DFT results

polar o-ZrO2 with 3.12% of the cations replaced by Ca and 1.56% of the O sites left vacant as compensation, (111) film, +3% biaxial strain, one Zr31CaO63 SQS / r²SCAN+rVV10 / mean atomic charge of Ca from Bader analysis 1.59 e / mean atomic charge of Zr from Bader analysis 2.69 e / mean atomic charge of O from Bader analysis -1.35 e
Hf0.5Zr0.5O2 in the tetragonal P42/nmc structure with Ca replacing 6.25% of the cations, charge-balanced by vacancies on 3.12% of the O sites, film constrained in plane to the (001) net of the polar phase, biaxially strained by 0%, own lowest-energy orientation, alloy modeled by one Hf15Zr15Ca2O62 SQS / r²SCAN+rVV10 (remark: the tetragonal cell is distorted, and is tetragonal only on average) / mean atomic charge of Ca from Bader analysis 1.60 e / mean atomic charge of Hf from Bader analysis 2.72 e / mean atomic charge of Zr from Bader analysis 2.69 e / mean atomic charge of O from Bader analysis -1.36 e
Hf0.5Zr0.5O2 with the monoclinic P21/c structure, Ca acceptors on 3.12% of the cation sublattice, O-site vacancies (1.56%) providing charge compensation, film constrained in plane to the (001) net of the polar phase, biaxially strained by -3%, own lowest-energy orientation, alloy modeled by one Zr16Hf15CaO63 SQS / r²SCAN+rVV10 / mean atomic charge of Ca from Bader analysis 1.56 e / mean atomic charge of Hf from Bader analysis 2.71 e / mean atomic charge of Zr from Bader analysis 2.67 e / mean atomic charge of O from Bader analysis -1.35 e
m-phase Hf0.5Zr0.5O2 (P21/c), Ca dopant at 3.12% of cation sites, O vacancies at 1.56% (charge-compensating) and 1.56% (uncompensated) of O sites, fully relaxed, single Zr16Hf15CaO62 SQS / r²SCAN+rVV10 / mean atomic charge of Ca from Bader analysis 1.57 e / mean atomic charge of Hf from Bader analysis 2.70 e / mean atomic charge of Zr from Bader analysis 2.62 e / mean atomic charge of O from Bader analysis -1.35 e